Calculated properties

AgInGa [Ima2, No. 46] was studied in DFT (LDA), where its heat of formation equals 0.0 eV atom⁻¹.